CoSBr [Pmmn], two-dimensional crystal, 2L | WC | work function 5.59 eV
FeCo4 [Immm] | PET-OMat-S (machine-learned potential) | volume 11.0 Å³/atom
yttrium hexaboride [Pm-3m], neutral B self-interstitial (B_i), Y-rich case, periodic cell with 28 atoms | PBEsol (remark: doubtful: it includes the strain energy of another functional's geometry) | formation energy 3.82 eV
ordered Zr0.75Ti0.25O2 [P-43m] | LDA | volume 10.4 Å³/atom